Within DFT-PBEsol, Sr3P2 (space group P-3m1) is found to have a formation energy from the elements of -1.05 eV/atom. In experiments on Sr3P2 (phase not stated), the formation enthalpy is -152 kcal/mol (298 K).
Ca2PtCu3 (space group R-3m) was studied in PET-OMat-S (machine-learned potential), where its formation energy from the elements equals -0.40 eV/atom.
Within DFT-r2SCAN, Hf3ZrTa4N4 (space group I4mm) is found to have a formation energy from the elements of -1.24 eV/atom.
Within DFT-PBEsol, MgBiO3 (space group R-3) is found to have a formation energy from the elements of -1.67 eV/atom.
Ag3NbSeTe3 (space group R3m) was studied in r²SCAN+D3(BJ) (remark: doubtful: it includes the strain energy of another functional's geometry), where its formation energy from the elements equals -0.23 eV/atom.
Within optB88-vdW, W2IrRu (space group Cmmm) is found to have a formation energy from the elements of -0.13 eV/atom.
LuScBiTe (space group P1) was studied in DFT-PBEsol, where its formation energy from the elements equals -0.96 eV/atom.
MoPt3 (space group I4/mmm) was studied in optB86b-vdW, where its formation energy from the elements equals -0.28 eV/atom.
Sn3Ge3S2Se2Te2 (space group Cm) was studied in optB88-vdW, where its formation energy from the elements equals -0.42 eV/atom.
Cu3PS4 (space group P-43m) was studied in DFT-r2SCAN, where its formation energy from the elements equals -0.35 eV/atom.
Within DFT-r2SCAN, In4AsSb3 (space group Amm2) is found to have a formation energy from the elements of -0.26 eV/atom.
Within BEEF-vdW, LaPtGaN (space group P4/nmm) is found to have a formation energy from the elements of -0.97 eV/atom.